DFT results

H_i point defect near the interface of a-Al2O3 on a-InGa3Zn2O8, 2.6 Å into the amorphous Al2O3 from interface 1, bonded to 1 O at charge +1, bonded to 1 Al at charge -1; HISS (remark: one site in one model; one charge is only metastable; the same calculation in HSE06 missed its lab check); E_t − E_v (+1/0), a-InGa3Zn2O8 6.38 eV; E_t − E_v (+1/-1), a-InGa3Zn2O8 4.62 eV